First-principles data

Task: estimate the HSE06+TS result for rhombohedral Cl3 Nb2 Se4 Si1 in R3 (scheme: MBD-FI, parts: layers).
Answer: exfoliation energy in HSE06+TS 10.8 meV/Å²

Task: estimate the HSE06+TS (on r2SCAN+rVV10's structures) result for Ca(OH)2 in P-3m1 (scheme: MBD-FI, parts: layers).
Answer: exfoliation energy in HSE06+TS 53.3 meV/Å²

Task: estimate the HSE06+TS result for hexagonal I2 Te1 Zr2 in P63/mmc (scheme: MBD-FI, parts: layers).
Answer: exfoliation energy in HSE06+TS 28.6 meV/Å²

Task: estimate the HSE06+TS (on r2SCAN+rVV10's structures) result for LiBiO2(OH)2 in C2/m (scheme: MBD-FI, parts: layers) (remark: unreliable with an alkali metal).
Answer: exfoliation energy in HSE06+TS 67.8 meV/Å²

Q: What does HSE06+TS (on r2SCAN+rVV10's structures, with its gain from restacking) give for monoclinic Cu2 N1 S4 in P2/m (scheme: MBD-FI, parts: layers)?
A: The exfoliation energy in HSE06+TS is 7.3 meV/Å².

Q: What does HSE06+TS (on r2SCAN+D4's structures) give for triclinic metaarsenic acid in P-1 (scheme: MBD, parts: layers)?
A: The exfoliation energy in HSE06+TS is 47.6 meV/Å².

Q: What does HSE06+TS (on r2SCAN+rVV10's structures) give for rhombohedral Na1 P1 Sn1 in R3m (scheme: MBD-FI, parts: layers) (remark: unreliable with an alkali metal)?
A: The exfoliation energy in HSE06+TS is 102.9 meV/Å².

Q: What does HSE06+TS (on r2SCAN+rVV10's structures) give for monoclinic antimony phosphate in P21/m (scheme: MBD-FI, parts: layers)?
A: The exfoliation energy in HSE06+TS is 27.2 meV/Å².

Q: What does HSE06+TS (on r2SCAN+D4's structures) give for HfTe3 in P21/m (scheme: MBD-FI, parts: layers)?
A: The exfoliation energy in HSE06+TS is 28.7 meV/Å².

Q: What does HSE06+TS (on r2SCAN+rVV10's structures) give for rhombohedral Pd1 Sn1 Te3 in R-3m (scheme: MBD-FI, parts: layers)?
A: The exfoliation energy in HSE06+TS is 30.8 meV/Å².

Task: estimate the HSE06+TS (on r2SCAN+rVV10's structures) result for LiSn2O3(OH)3 in Cm (scheme: MBD-FI, parts: layers) (remark: unreliable with an alkali metal).
Answer: exfoliation energy in HSE06+TS 92.6 meV/Å²

Q: What does HSE06+TS (on r2SCAN+rVV10's structures) give for trigonal In1 Te3 in P-3m1 (scheme: MBD-FI, parts: layers)?
A: The exfoliation energy in HSE06+TS is 17.9 meV/Å².

Q: What does HSE06+TS (on r2SCAN+U+rVV10's structures) give for triclinic Cu1 O13 S4 in P-1 (scheme: MBD-FI, parts: layers)?
A: The exfoliation energy in HSE06+TS is 10.4 meV/Å².

Q: What does HSE06+TS (on r2SCAN+D4's structures) give for monoclinic Ge1 S1 Se1 in C2/c (scheme: MBD-FI, parts: layers)?
A: The exfoliation energy in HSE06+TS is 14.0 meV/Å².

Q: What does HSE06+TS (on r2SCAN+rVV10's structures, with its gain from restacking) give for trigonal Al1 Pd1 Te2 in P-3m1 (scheme: MBD-FI, parts: layers)?
A: The exfoliation energy in HSE06+TS is 19.5 meV/Å².

Q: What does HSE06+TS (on r2SCAN+rVV10's structures) give for LiSbSeS in Pnma (scheme: MBD-FI, parts: layers) (remark: unreliable with an alkali metal)?
A: The exfoliation energy in HSE06+TS is 53.8 meV/Å².

Q: What does HSE06+TS (on r2SCAN+rVV10's structures) give for 6R-TaS2 in R3m (scheme: MBD-FI, parts: layers)?
A: The exfoliation energy in HSE06+TS is 36.6 meV/Å².